Computed values

Calculations on ZrMnAu4 [C2/m] with SevenNet-l3i5 (machine-learned potential) yield a formation energy per atom of -0.38 eV per atom.
Calculations on rhombohedral BiAlO3 with MS1 yield a formation energy per atom of -2.13 eV per atom.
With mBEEF, we obtain for Mn3Ga2Al [Cmmm] (remark: doubtful: it includes the strain energy of another functional's geometry) a formation energy per atom of -0.23 eV per atom.
With HSE06, we obtain for Mg2ZnCdTi2O8 [Imm2] a formation energy per atom of -2.57 eV per atom.
Calculations on TaNbMoP3 [R3] with r²SCAN+SOC yield a formation energy per atom of -0.93 eV per atom.
Calculations on Li2YAlSeS3 [Pm] with r²SCAN yield a formation energy per atom of -1.67 eV per atom.
Calculations on Ta5Cr [C2/m] with HSE06 yield a formation energy per atom of 0.17 eV per atom.
Calculations on ScGa5N6 [P3m1] with PET-MAD-S 1.6 (machine-learned potential) yield a formation energy per atom of -0.85 eV per atom.